DFT results

formula & symmetry & functional & average of the 5 shortest interatomic distances from the Ga site [Å] \\
\hline
barium magnesium gallium silicide (Ba2Mg6GaSi2) & Cm & r2SCAN meta-GGA & 2.816 \\